a mean-field microkinetic model on rev-vdW-DF2 (worse than guessing on published processes) predicts that IrSi growth on Si-terminated IrSi(011) (unit cell with b < a < c) by thermal ALD with IrCl₃, SiCl₄ and H₂ dosed in that order (doses: 10 Pa for 2 s then 100 Pa for 10 s then 100 Pa for 10 s, with 5 s purges) (remark: this model missed its lab check; growth from the precursor alone may be false; some by-products' volatility is assumed; saturation is unsure, as dense layers rebuild the surface; self-limited growth, off the film's composition; growth may be false, as a reactant would probably just condense) has a net growth per cycle (GPC) of Ir at 100 °C of 3.1 atoms/nm² and a net growth per cycle (GPC) of Si at 100 °C of 0.00 atoms/nm².

ωB97X-D3(BJ) predicts that gaseous ZrCl4(thf)⁺ (doublet, cation of: tetrachloro(tetrahydrofuran)zirconium) has a zero-point vibrational energy of 3.403 eV.

r²SCAN+rVV10 gives AlMe2Cl adsorbed on α-cristobalite SiO2(101) with 4.9 Si-CH3 per nm² (non-dissociative adsorption, θ = 0.61 nm⁻²) (remark: not checked against measurements) an adsorption energy referenced to ½ [Me2AlCl]2 of 0.27 eV.

transition-state theory on rev-vdW-DF2//r²SCAN+rVV10 predicts that (cyclopentadienyl)tris(dimethylamido)hafnium adsorbed on a full inhibitor layer of trichloro(propyl)silane (bound by Si(nPr)Cl3 + H* → SiC3H7Cl2* + HCl; 2.6 per nm²), less one molecule per cell, on amorphous Si₃N₄ surface with 4.3 NH₂ nm⁻² and 4.3 NH nm⁻² (lateral cell area: 1.16 nm²) (remark: not checked against measurements; one patch of a glass that a learned potential made; the slab has a lower form; with estimated vibrations) has a base-10 logarithm of the rate constant for desorption of the intact molecule in s⁻¹ at 150 °C of 12.5.

HSE06 on r²SCAN geometries predicts that an O atom (neighbours Ga at 1.98 Å (which has 5 O), Zn at 2.01 Å (3 O), In at 2.23 Å (6 O), In at 2.23 Å (6 O); 3.23 Å from the defect) at an O vacancy (charge +1; the missing O was bonded to 1 Ga and 3 Zn; nearest metals Zn at 1.8 Å, Zn at 1.9 Å, Zn at 2.6 Å, Ga at 3.0 Å and In at 3.4 Å) in amorphous InGaZnO₄ (remark: not checked against measurements; a learned potential made the glass; this form is never the stable one in HSE06) has a ¹⁷O a_iso of -20.4 MHz, a ¹⁷O hyperfine coupling Axx (smallest-magnitude principal value) of -13.6 MHz, an intermediate-magnitude principal value of the ¹⁷O hyperfine tensor of -14.0 MHz and a principal ¹⁷O hyperfine coupling constant of largest magnitude of -33.4 MHz.

B3LYP-D4/C-PCM with no outer waters gives the aqueous [Hf(C₂H₄NO₂)(OH)₅]²⁻ ion (pentagonal bipyramidal, singlet, ligand bound by 1 amine N and 1 carboxyl O; ligand, in any protonation state: glycinate) a hafnium–carboxyl oxygen bond length of 2.342 Å, a Hf–N(amine) bond length of 2.458 Å, a d_min(Hf–OH) of 2.105 Å and a greatest hafnium–oxygen distance to coordinated OH⁻ of 2.139 Å.

PBE0-D3(BJ)//ωB97X-D3(BJ) predicts that the gas-phase dissociation iPrOH → CH3CH(CH2)OH + H (parent molecule: isopropanol) (remark: not checked against measurements) has a BDE at 0 K of 4.18 eV.

r²SCAN-D4//ωB97X-D3(BJ) predicts that the gas-phase dissociative electron attachment e⁻ + GeMe3(dmae) → GeMe3⁻ + dmae (dmae: 2-dimethylaminoethoxo) (remark: not checked against measurements) has a thermochemical threshold at 0 K of 2.42 eV.

r²SCAN gives an extra W atom in amorphous Ta50Si20N30 (relaxed from the largest voids, mean over sites) (remark: a learned potential made the glass) a net atomic charge of W at its resting site from Bader analysis of 0.25 e, a volume assigned to tungsten at rest by Bader partitioning of the charge density of 15.8 Å3, a W magmom, relaxed site of 0.0 Bohr magnetons and a separation of the tungsten atom from its closest neighbor in the relaxed state of 2.16 Å.

B2GP-PLYP-D3(BJ)//ωB97X-D3(BJ) predicts that the gas-phase dissociative ionization e⁻ + GaH3(PMe3) → GaH3 + PMe3⁺ + 2 e⁻ (remark: not checked against measurements) has a thermochemical threshold at 0 K of 8.75 eV.

scalar-relativistic r²SCAN gives an isolated pair of neutral P and In atoms (lowest electronic state found) an E(next) − E(lowest) for the electron configurations found at R = 0.3 Å of 0.81 eV, an E(next) − E(lowest) for the electron configurations found at R = 0.4 Å of 0.80 eV, an E(next) − E(lowest) for the electron configurations found at R = 0.45 Å of 0.87 eV, an E(next) − E(lowest) for the electron configurations found at R = 0.5 Å of 0.96 eV, an E(next) − E(lowest) for the electron configurations found at R = 0.6 Å of 0.64 eV and an E(next) − E(lowest) for the electron configurations found at R = 1.8 Å of 0.51 eV.

r²SCAN+rVV10 on rescaled r²SCAN geometries predicts that S trapped at a vacancy of Al in CoAl [Pm-3m] (S next to 8 Co and 6 Al, including the vacancy's formation, S taken from H2S with release of H2, removed Al referred to the pure element) (remark: not checked against measurements; run without spin, though r2SCAN would give the crystal moments) has a solution energy without ZPE correction of 3.34 eV and a dissolution energy with r2SCAN zero-point correction of 3.23 eV.

r²SCAN+rVV10 gives the reaction Hf(MeCp)2Me(OMe) → C14H19HfO* + H* (by C-H scission; Hf(MeCp)2Me(OMe) = methoxo(methyl)bis(methylcyclopentadienyl)hafnium) at a full inhibitor layer of acetylacetone (enol) (bound by Hacac → C5H7O2* + ½ H2; 2.7 per nm²) on bare tungsten(110) (lateral cell area: 1.48 nm²) (remark: an unconfirmed saddle) a Bader net atomic charge of the reacting C at the saddle point of 0.38 e and a Bader net atomic charge of the reacting H at the saddle point of -0.18 e.

r²SCAN+rVV10 gives Hf-doped SrTiO₃ perovskite (1 Hf replacing Ti per 4 f.u.) ((001) film coherently strained to SrVO₃, space group P4) (remark: not checked against measurements; for one orientation of the dopants) an avg. bond distance for Sr of 2.681 Å, a minimum first-shell bond length R_min of Sr of 2.521 Å, a Sr effective coordination number of 10.2, a maximum Sr displacement from the ideal position of 0.12 Å, an avg. bond distance for Hf of 2.043 Å and a minimum first-shell bond length R_min of Hf of 2.024 Å.

transition-state theory with Eckart tunneling on ωB97M-V//ωB97X-D3(BJ) gives SiBr₄ + SiCl₂ → SiBr₃SiBrCl₂ (insertion, gas phase) (remark: this method missed its lab check on rates; may be far slower at low pressure) a common logarithm of the limiting high-pressure reaction probability per collision at 100 °C of -11.9, a common logarithm of the limiting high-pressure reaction probability per collision at 200 °C of -10.6, a common logarithm of the limiting high-pressure reaction probability per collision at 300 °C of -9.7 and a common logarithm of the limiting high-pressure reaction probability per collision at 400 °C of -9.0.

GGA-PBEsol predicts that Hf-substituted anatase TiO₂ (1 Hf on Ti sites per 16 formula units) (fully relaxed, P4̄m2, axes of the ideal anatase cell, a ≤ b) (remark: not checked against measurements) has a lattice parameter a of 3.783 Å, a lattice constant b of 3.783 Å, a lattice constant c of 9.628 Å and a volume per f.u. of 34.44 Å3.

harmonic transition-state theory on r²SCAN+rVV10//rev-vdW-DF2 gives the fragmentation of adsorbed CHOH into CH and OH adspecies on Si-terminated NiSi₂(111) (remark: the same calculation in rev-vdW-DF2 missed its lab check on barriers) a log10(kf/s⁻¹) at 200 °C of 5.4, a log10(kf/s⁻¹) at 300 °C of 6.6, a log10(kf/s⁻¹) at 400 °C of 7.5 and a log10 kb (s⁻¹ per site, unit coverages) at 300 °C of -5.0.

CCSD(T)//ωB97X-D3(BJ) predicts that gas-phase TeOCl fragmenting into TeCl and atomic oxygen (remark: not checked against measurements) has a BDE at 0 K of 3.63 eV.

LAK gives Y₅S₇ [No. 12] (r2SCAN-relaxed structure, b < c < a) a ρλ product (constant mean free path, from the direction-averaged conductivity) of 64.2 ×10⁻¹⁶ Ω m².

ωB97X-D3(BJ) gives gaseous WOCl2⁺ (doublet, cation of: dichlorooxotungsten) a distance between W and O of 1.650 Å, a center–ligand internuclear distance R(W–Cl) of 2.179 Å, a bond angle ∠(Cl–W–Cl) of 123 deg and an angle between the W–Cl and W–O bonds of 112 deg.

a collision-limit estimate on r²SCAN-D4//PBE0-D3(BJ) predicts that the gas-phase reaction [Cu(NH2)]2 → 2 Cu(NH2) (remark: not checked against measurements) has an upper-limit estimate of log10(k∞ / s⁻¹) at T = 200 °C of -7.6, an upper-limit estimate of log10(k∞ / s⁻¹) at T = 300 °C of -3.1 and an upper-limit estimate of log10(k∞ / s⁻¹) at T = 400 °C of 0.1.

B2GP-PLYP-D3(BJ)//ωB97X-D3(BJ) predicts that the gas-phase dissociation TaEt → Ta + C2H5 (remark: not checked against measurements; an atom's spin-orbit lowering may be too small) has a BDE at 0 K of 2.32 eV.

PBE0-D3(BJ)/SMD//B3LYP-D4 with 12 explicit outer waters predicts that the aqueous equilibrium [Pd(NH3)(H2O)3]²⁺ ⇌ [Pd(NH3)(OH)(H2O)2]⁺ + H⁺ (remark: the same calculation in ωB97M-V/SMD missed its lab check; the method's mean absolute error on like measurements is 2.2 log units) has a dissociation constant (pKa, 25 °C) of 1.7.

LAK with a full core hole on r²SCAN geometries predicts that an O atom (neighbours Ga at 1.82 Å (which has 4 O), Zn at 1.95 Å (4 O), In at 2.16 Å (5 O)) in amorphous In-Ga-Zn oxide (In:Ga:Zn = 1:1:4) (defect-free, quenched sample 3, 1 eV broadening, energy scale calibrated to ZnO's measured peak) (remark: such values missed their lab check; a learned potential made the glass) has an O K-edge absorption onset at a cross section of 0.25 Mb of 531.84 eV, a center of mass of the O K-edge XAS spectrum between 528 and 548 eV of 538.42 eV, a location of the 1st of 4 maxima in the O K-edge absorption cross-section of 533.2 eV, an energy of the 2nd of 4 peaks in the O K-edge XANES of 535.9 eV, an oxygen K-edge NEXAFS peak position (3rd peak out of 4) of 542.9 eV and an energy position of peak 4 of 4 in the O K-edge X-ray absorption near-edge structure of 545.9 eV.